Calculated properties

rhombohedral lanthanum aluminium oxide in R-3c, Hf_Al–Sr_La pair, lowest-energy configuration for each charge state
functional: HSE06
remark: rough, as the host's stress is far from linear; not checked against measurements
pressure coefficient of the transition level's height above the valence band (+1/0): -6 meV/GPa
pressure coefficient of the transition level's depth below the conduction band (+1/0): -3 meV/GPa